DFT results

Q: What does GGA-PBEsol give for Ca1 O4 Sn3 in #190?
A: The electron effective mass m* is 0.63 m_0.

Task: estimate the GGA-PBEsol result for Al3 Lu1 Pt2 in #191.
Answer: V/N 16.9 Å³/atom

Task: estimate the r²SCAN result for Sr2NCl (strontium nitride chloride) in #194.
Answer: density ρ 4.030 g cm⁻³, avg. NN distance rNN 2.747 Å, lattice parameter a 3.884 Å, unit-cell edge length c 14.17 Å and avg. NN distance at the Sr site (3 neighbors) 2.615 Å

Task: estimate the PET-OMat-S (machine-learned potential) result for In1 Lu1 Se2 in #160.
Answer: formation energy from the elements -1.27 eV per atom